First-principles data

Calculations on triclinic WFrCl7 in P-1 (nonmagnetic calculation) with DFT (r2SCAN) yield a density of 3.90 g/cc and an electronic density of states at the Fermi level N(EF) of 0.391 per eV per atom.